r2SCAN gives LaScSi (I4/mmm) a largest atom-resolved magnetic moment of 0.25 μB, a saturation magnetisation μ_0M_s of 0.15 T, an absolute DOS spin polarization at E_F of 60 % and a ferromagnetic stabilization energy relative to the lowest competing magnetic order of 6 meV per magnetic atom. PBEsol gives monoclinic hafnium zirconium nitride Hf5Zr2N2 (C2/m, no. 12) a total magnetic moment per atom of 0.00 μ_B/atom.